First-principles data

When Sc4O5 (space group I4/m) is calculated with r2SCAN+D3(BJ)-ATM, the density of states within about 0.4 eV of the Fermi level is 0.306 states/eV per atom.
We ran r2SCAN+D3(BJ) on InSc3O2 (space group Pmmn) and found that its density of states within about 0.4 eV of the Fermi level is 0.338 states/eV per atom.
We ran r²SCAN on Zn substituting for Ag in SrAg2GaGe (space group I4mm) (1 in 10) and found that its density of states within about 0.4 eV of the Fermi level is 0.360 states/eV per atom.
We ran PBEsol on Fe substituting for Si in CsCl-type CoSi (space group Pm-3m) (1 in 16) and found that its density of states within about 0.4 eV of the Fermi level is 0.752 states/eV per atom, its spin polarisation near the Fermi level is -44.57 %, its net spin moment of the cell is 12.3 μB and its largest spin moment on one atom is 2.732 μB.
When Zn2TiMg (space group P4/mmm) is calculated with GAM, the density of states within about 0.4 eV of the Fermi level is 0.573 states/eV per atom.
When a neutral W vacancy (14-fold site) in Nb5W4Al (space group P4/mmm) (40-atom cell) is calculated with r²SCAN, the density of states within about 0.4 eV of the Fermi level is 0.668 states/eV per atom.
When selenium on the phosphorus site (Se(P)) in Mo3P (space group I-42m) (12.5% Se substitution) is calculated with r2SCAN+rVV10, the density of states within about 0.4 eV of the Fermi level is 0.672 states/eV per atom.
When niobium on the zirconium site (Nb(Zr)) (11-fold site) in Bi2AuZr6 (space group P31m) (sublattice concentration 1/18) is calculated with WC, the density of states within about 0.4 eV of the Fermi level is 0.748 states/eV per atom.
When platinum on the ruthenium site (Pt(Ru)) in WC-type RuB (sublattice concentration 1/18) is calculated with r²SCAN, the density of states within about 0.4 eV of the Fermi level is 0.292 states/eV per atom.
When a neutral vacant zinc site (Va(Zn)) (site 2 of 3) in Al3Zn4MgCa2 (space group P-4m2) (30-site supercell) is calculated with r²SCAN, the density of states within about 0.4 eV of the Fermi level is 0.425 states/eV per atom.
When sodium on the strontium site (Na(Sr)) in Ir4YSr (space group F-43m) (sublattice concentration 1/4) is calculated with optPBE-vdW, the density of states within about 0.4 eV of the Fermi level is 0.745 states/eV per atom.
We ran PBEsol on copper on the cobalt site (Cu(Co)) in CoMoNbTi (space group F-43m) (sublattice concentration 1/8) and found that its density of states within about 0.4 eV of the Fermi level is 0.744 states/eV per atom, its spin polarisation near the Fermi level is 2.84 % and its largest spin moment on one atom is 0.146 μB.